Calculated properties

Crystal, Symmetry, Case, Functional, Result
Ca3YAlGeTe2O14, #12, "start: r²SCAN, carriers: holes", "G₀W₀@r2SCAN, with spin-orbit coupling where it matters, averaged at 300 K, over all directions", ⟨m_h*⟩ (G₀W₀) 1.88 m₀
YTa2O5N, Pc, -, HSEsol, formation energy per atom -2.98 eV/atom